Calculated properties

Crystal, Space group, Case, Functional, Remark, Result
GeScSm (1 0 0), I4/mmm, film thickness 4.3 Å, PBEsol, -, density of states N(E) averaged over approximately E_F ± 0.2 eV 3.740 states/eV per atom; spin polarization around the Fermi energy 87.65 %; highest spin magnetic moment among all atomic sites 5.720 μ_B
Al5LaY4 (1 0 1), P4/mmm, film thickness 10.6 Å, HSE03+SOC, -, density of states N(E) averaged over approximately E_F ± 0.2 eV 0.569 states/eV per atom
Ir2Ni (1 1 0), I4/mmm, film thickness 9.5 Å, PBEsol, -, density of states N(E) averaged over approximately E_F ± 0.2 eV 1.280 states/eV per atom
Mg3La3Pt2Pd, P-62m, "(10-10) surface, 6.6 Å film", r2SCAN, -, density of states N(E) averaged over approximately E_F ± 0.2 eV 0.718 states/eV per atom
AuPt2Sn6 (10-10), P-31m, film thickness 17.3 Å, PBEsol, -, density of states N(E) averaged over approximately E_F ± 0.2 eV 0.455 states/eV per atom
RhY6Zn5 (0 1 0), Cmmm, film thickness 14.8 Å, HISS, -, density of states N(E) averaged over approximately E_F ± 0.2 eV 0.538 states/eV per atom
Ga2YZn4, Cmmm, -, r2SCAN, -, density of states N(E) averaged over approximately E_F ± 0.2 eV 0.278 states/eV per atom
V, Fd-3m, -, vdW-DF, -, density of states N(E) averaged over approximately E_F ± 0.2 eV 1.461 states/eV per atom
Au2InZr3, P4/mmm, -, r²SCAN+SOC, -, density of states N(E) averaged over approximately E_F ± 0.2 eV 0.848 states/eV per atom
Mg3RuSc4 (1 1 0), P4/mmm, film thickness 11.4 Å, PBEsol, doubtful, density of states N(E) averaged over approximately E_F ± 0.2 eV 1.175 states/eV per atom
MoPt5 (0 1 0), Cmmm, film thickness 17.7 Å, r2SCAN, -, density of states N(E) averaged over approximately E_F ± 0.2 eV 1.197 states/eV per atom
SZn2Zr4, C2/m, -, LDA, -, density of states N(E) averaged over approximately E_F ± 0.2 eV 0.927 states/eV per atom
Ru2Si2Yb, -, "(100)-cut slab, ca. 8 Å thick", r2SCAN, -, density of states N(E) averaged over approximately E_F ± 0.2 eV 0.486 states/eV per atom
Mg4Pt5Y (1 0 1), P4/mmm, film thickness 9.8 Å, r2SCAN, -, density of states N(E) averaged over approximately E_F ± 0.2 eV 0.322 states/eV per atom
Co2Mg3Y2 (1 0 0), Cmmm, film thickness 5.6 Å, PBEsol, -, density of states N(E) averaged over approximately E_F ± 0.2 eV 1.013 states/eV per atom
In2Te (0 0 1), C2/m, film thickness 6.2 Å, r2SCAN, doubtful, density of states N(E) averaged over approximately E_F ± 0.2 eV 0.368 states/eV per atom